Q: What does PET-OMat-S (machine-learned potential) give for orthorhombic TiRh6Al5 (Cmmm, orthorhombic)?
A: The average volume per atom is 14 A^3/atom.